Simulation summary

Compound  Case  Method  Shortest Ba–Sb bond length, q = +1 [Å]  Magnitude of the Ba displacement from its lattice site for defect charge +1 [Å]
InSb  Ba substitutional on In  hybrid DFT (HSE06)  3.23  1.52